DFT results

Compound  Space group  System  Theory  Size of cubic forces relative to harmonic forces in per cent for classical thermal motion  Γ_4ph as a percentage of Γ_total for heat-carrying phonons  off-diagonal contribution to lattice thermal conductivity in percent
monoclinic Sn₂K₂Se₅  C2/c  at a temperature of 300 K  r2SCAN+rVV10  21  13  24
arsenopyrite-type RuSbS  -  at a temperature of 600 K  r2SCAN  17  4  1